Computed values

bare Cu(111) versus methylated amorphous SiO2 (a model of SiOCH), with 2.8 Si-CH3 and 1.4 OH per nm², initial uptake of bis(cyclopentadienyl)ruthenium after the inhibitor 3-hexyne (100 Pa; a layer with a one-molecule gap in each cell wherever it stays), precursor at 10 Pa; transition-state theory on optB88-vdW//r²SCAN+rVV10 (no better than guessing on published processes) (remark: r2SCAN+rVV10 missed its lab check on sticking probabilities; first steps on ideal surfaces, not a film's selectivity; one patch of a glass that a learned potential made; the slab may have a lower form; this approach missed its lab check on selectivity; uptake on Cu(111) is rough; uptake on SiOCH may be too low); base-10 logarithm of the uptake rate on Cu(111) relative to SiOCH at 150 °C: 11.2; base-10 logarithm of the uptake rate on Cu(111) relative to SiOCH at 250 °C: 8.3; base-10 logarithm of the uptake rate on Cu(111) relative to SiOCH at 350 °C: 6.5